Co7Ga3(100) slab (C2/m), t_film = 11.3 Å | HSE06 hybrid DFT (remark: doubtful: it includes the strain energy of another functional's geometry) | specific surface energy: 2.11 J/m^2
Pb3CdS2Se2(11-20) slab (R-3m), t_film = 8.3 Å | PET-MAD-S 1.6 (machine-learned potential) | specific surface energy: 0.25 J/m^2
PdSn (P63/mmc), (10-10) surface, 14.1 Å film | r2SCAN meta-GGA | specific surface energy: 0.99 J/m^2
WFe2Al(110) slab (P4/mmm), t_film = 16.1 Å | r2SCAN meta-GGA | specific surface energy: 2.53 J/m^2
RuSbAs(010) slab (P21/c), t_film = 9.6 Å | DFT-LDA (remark: doubtful: it includes the strain energy of another functional's geometry) | specific surface energy: 1.53 J/m^2
Mg3Ga2Al(010) slab (Ibam), t_film = 7.1 Å | DFT-LDA (remark: doubtful: it includes the strain energy of another functional's geometry) | specific surface energy: 0.83 J/m^2
Ta2Co3Au2(0001) slab (R-3m), t_film = 6.6 Å | DFT-LDA (remark: doubtful: it includes the strain energy of another functional's geometry) | specific surface energy: 1.66 J/m^2
CaAg3In(100) slab (I4mm), t_film = 8.2 Å | HISS+SOC (remark: doubtful: it includes the strain energy of another functional's geometry) | specific surface energy: 0.74 J/m^2